| Compound | Space group | Theory | Result |
|---|---|---|---|
| cubic Ag2Rh2O7 | Fd-3m | SCAN | largest atomic moment 0.59 μB; magnetisation 0.28 T; size of the spin polarisation at Fermi level 85 %; lead of parallel spins over the best other order 36 meV per magnetic atom |
| cubic Cu3Ga2W2O12 | Pn-3 | r²SCAN+U | largest atomic moment 0.69 μB; magnetisation 0.00 T; lead of parallel spins over the best other order -1 meV per magnetic atom |